First-principles data

compound; symmetry; system; method; lattice parameter a [Å]; length of lattice vector b [Å]; lattice parameter c [Å]; density ρ [g/cm³]; avg. NN distance r_NN [Å]; min. Nb–1NN distance [Å]
Li2TaNbO6; C2/m, monoclinic; -2.4% uniaxial strain along [100]; PBEsol; 4.918; 9.688; 10.08; 5.425; 1.968; 1.933